1. BaPd3P2 in C2/m: r2SCAN theoretical bandgap energy 0.0 eV
2. RaSrNBr in R-3m: r²SCAN+rVV10 magnetic moment 0.0 Bohr magnetons per atom
3. GeV4Se4S4 in F-43m: r2SCAN cell volume per atom 20 Å³ per atom
4. CaGe in Cmcm: revTPSS cell volume per atom 24 Å³ per atom